* a-InGaZnO$_{4}$ (cooling rate 270 K/ps), O atom (bonded to 2 In and 1 Zn; 3.65 Å from the defect) at an O vacancy holding one H (charge -1; as H on metal; the missing O was bonded to 2 In and 1 Zn; nearest metals In at 1.9 Å, In at 2.0 Å, In at 2.6 Å, Ga at 3.2 Å and Ga at 3.3 Å): LAK on r2SCAN geometries (remark: such values missed their lab check; a learned potential made the glass; metals trap two of the electrons, and in HSE06 such forms are almost never as stable as charge +1; includes a lasting rearrangement of the glass) quadrupole coupling C_Q of ¹⁷O 3.77 MHz